Calculated properties

We ran DFT-PBEsol on CaO6V2 [C2/m] and found that its lowest optical phonon at the zone centre (negative if imaginary) is 85.65 cm⁻¹, its mean electronic relative permittivity is 3.834 and its long-wavelength refractive index (mean over directions) is 1.958. We ran DFT (r2SCAN) on Cu2O2Sr [I4_1/amd] (-2% uniaxial strain parallel to [001]) and found that its mean transverse strain is 1.079 %. When SrMg2TeO6 [R-3] (at 2.5 GPa) is calculated with DFT (r2SCAN), the volume is 12.5 Å³ per atom. When AlGa4InP6 [P3m1] is calculated with PET-OMat-S (machine-learned potential) (remark: without LO-TO splitting), the top optical phonon is 443 cm⁻¹. We ran MACE-MPA-0 (machine-learned potential) on K2Mg2S4Sr [C2/m] (remark: without LO-TO splitting) and found that its top optical phonon is 355 cm⁻¹. We ran DFT-PBEsol on BeHgS2 [R3m] (remark: doubtful) and found that its mean electronic relative permittivity is 7.806 and its long-wavelength refractive index (mean over directions) is 2.794. When HNaTe [P2_1/m] is calculated with AFQMC, the cohesive energy is 2.440 eV/atom. When SnGe4C [I-4m2] is calculated with hybrid DFT (HSE06) (remark: doubtful: the average over energy may be far from the value at the Fermi level itself, and can even change the other way), the density of states within about 0.2 eV of the Fermi level is 0.080 states/eV per atom.